Simulation summary

Q: What does TM give for Au4AgSn3 (Pmm2) (+2% strain applied along the [001] axis)?
A: The electronic density of states near the Fermi level (within about 0.2 eV) is 0.392 states/eV per atom.